DFT results

According to r²SCAN+rVV10 shifted to the HSE06 gap, Cs2LiPuBr6 in P-3m1 has a static index of refraction (electronic only) of 1.72, an electronic part of the relative permittivity (εel) of 2.96, a RI at 589 nm of 1.74, an optical anisotropy Δn in the long-wavelength limit of 0.025, a 589 nm birefringence of 0.028 and an Abbe value of 45.
According to r²SCAN+rVV10 shifted to the HSE06 gap, hexagonal RbYTe2 in P63/mmc has a static index of refraction (electronic only) of 2.44, an electronic part of the relative permittivity (εel) of 5.96, a RI at 589 nm of 2.71, an optical anisotropy Δn in the long-wavelength limit of 0.123, a 589 nm birefringence of 0.212 and a direct-transition absorption onset at α = 1 × 10⁴ cm⁻¹ of 2.94 eV.
At the r²SCAN+rVV10 shifted to the HSE06 gap level, tetragonal AuI in P42/ncm shows a static index of refraction (electronic only) of 2.60, an electronic part of the relative permittivity (εel) of 6.75, a RI at 589 nm of 2.84, an optical anisotropy Δn in the long-wavelength limit of 0.094, a 589 nm birefringence of 0.049 and a direct-transition absorption onset at α = 1 × 10⁴ cm⁻¹ of 2.73 eV.
At the r²SCAN shifted to the HSE06 gap level, olivine-type NaLuGeO4 shows a static index of refraction (electronic only) of 1.74, an electronic part of the relative permittivity (εel) of 3.02, a RI at 589 nm of 1.76, an optical anisotropy Δn in the long-wavelength limit of 0.026, a 589 nm birefringence of 0.027 and an Abbe value of 53.
At the r²SCAN+rVV10 shifted to the HSE06 gap level, C12H14CoLiN10O2 in C2/c shows a static index of refraction (electronic only) of 1.62, an electronic part of the relative permittivity (εel) of 2.62, a RI at 589 nm of 1.64, an optical anisotropy Δn in the long-wavelength limit of 0.144, a 589 nm birefringence of 0.152 and an Abbe value of 43.
According to r²SCAN shifted to the HSE06 gap, rhombohedral AuRuF6 in R-3 has a static index of refraction (electronic only) of 3.01, an electronic part of the relative permittivity (εel) of 9.03, a RI at 589 nm of 0.91, an optical anisotropy Δn in the long-wavelength limit of 0.303, a 589 nm birefringence of 0.632 and a direct-transition absorption onset at α = 1 × 10⁴ cm⁻¹ of 1.04 eV.
At the r²SCAN shifted to the HSE06 gap level, monoclinic Al2S3 in Cc shows a static index of refraction (electronic only) of 2.15, an electronic part of the relative permittivity (εel) of 4.61, a RI at 589 nm of 2.22, an optical anisotropy Δn in the long-wavelength limit of 0.023, a 589 nm birefringence of 0.026 and an Abbe value of 23.
At the r²SCAN shifted to the HSE06 gap level, triclinic BaGa2GeS6 in P1 shows a static index of refraction (electronic only) of 2.31, an electronic part of the relative permittivity (εel) of 5.33, a RI at 589 nm of 2.41, an optical anisotropy Δn in the long-wavelength limit of 0.050, a 589 nm birefringence of 0.060 and an Abbe value of 18.